DFT results

Crystal & System & Theory & Remark & Segregation energy from the sixth atomic layer to the top atomic layer, with that site's H gone to the gas as ½ H2 (negative if favourable) [eV] \\
\hline
H-covered Si(110) & neutral N atom on Si's site, 1.25 nm² cell & r2SCAN+rVV10 & this method missed its lab check & -1.97 \\